Simulation summary

compound, space group, case, theory, remark, result, experimental value
Ga1 In2 Se1 Te2, Immm, -, PET-MAD-S 1.6 (machine-learned potential), -, bulk modulus B 43 GPa, -
L12 Ni3Si, -, "+2% (001) biaxial strain, out-of-plane dimension fixed", DFT-PBEsol, without LO-TO splitting, highest-frequency Γ mode without LO–TO splitting 313 1/cm, -
Ge1 Ni1 Pt1, Pm, +0.8% (010) biaxial strain, MS2, -, DOS near EF (about ±0.4 eV) 0.273 states/eV per atom, -
ZnTe, F-43m, -, DFT (LDA), -, calculated VBM–CBM gap 0.84 eV, "band gap 2.2 eV (cubic, 298 K)"